{"formula": "Tl4HgSeS2", "sg": "Cc, #9", "xc": "r²SCAN+rVV10", "atomic volume [A^3/atom]": 27.4}